Computed values

When Cs₂Cr(NO₃)₅ [No. 154] is calculated with DFT-HSE06, the calculated band gap Eg is 4.8 eV.